[rev-vdW-DF2] PbSnI6 (R3): calculated band gap Eg = 0.5 eV
[PBEsol+D3] tetragonal Cs2PbSnCl6 (P4/m, tetragonal), at 4 GPa: calculated band gap Eg = 0.6 eV
[r²SCAN+rVV10] trigonal HgSiBi2 (P3m1, trigonal): calculated band gap Eg = 0.0 eV
[PBEsol] orthorhombic W5Ta (Cmmm, orthorhombic): calculated band gap Eg = 0.0 eV